DFT results

At the DFT (PBEsol) level, tetragonal NbTiBa2O6 (space group P4/mmm) shows a formation energy of -3.11 eV per atom.

According to r2SCAN meta-GGA, cubic CuIn3Y4 (space group Im-3m) has a formation energy of -0.50 eV per atom.

According to r2SCAN meta-GGA, rhombohedral Zr2Hf5N7 (space group R-3m) has a formation energy of -2.00 eV per atom.

According to DFT-LDA, hexagonal MoSn3W4S16 (space group P-6m2) (remark: doubtful: it includes the strain energy of another functional's geometry) has a formation energy of -0.65 eV per atom.

At the DFT (PBEsol) level, monoclinic InAlSc2O6 (space group Cm) shows a formation energy of -2.95 eV per atom.

According to r2SCAN+rVV10, orthorhombic IrCoMn2Si2 (space group Pmc2_1) (remark: doubtful: it includes the strain energy of another functional's geometry) has a formation energy of -0.53 eV per atom.

According to DFT-LDA, tetragonal NiFe2Mn (space group P4/mmm) (remark: doubtful) has a formation energy of -0.03 eV per atom.

At the PBE+D3(BJ) level, a sheet of WMoTe4 (space group Cm) (1 layer) shows a formation energy of -0.05 eV per atom.